| Formula | Symmetry | Case | Theory | Calculated max. energy gap near E_F [eV] | Calculated ε(lowest unoccupied) − ε(highest occupied) [eV] |
|---|---|---|---|---|---|
| CoPSe | Pca2₁, orthorhombic | sulfur-on-phosphorus substitution (S(P)), on 1 of 8 sublattice sites | MS0 | 1.258 | 0.000 |